Calculated properties

gaseous Hf(OMe)4(OMe2) (name: (dimethyl ether)tetramethoxohafnium) was studied in binary-encounter-Bethe (BEB) theory on G0W0 levels//ωB97X-D3(BJ) (remark: not checked against measurements), where its total electron-impact ionization cross section at 70 eV equals 32.7 Å², its total electron-impact ionization cross section at 100 eV equals 32.5 Å², its total electron-impact ionization cross section at 200 eV equals 26.5 Å², its total electron-impact ionization cross section at 500 eV equals 15.9 Å² and its total electron-impact ionization cross section at 1000 eV equals 9.72 Å².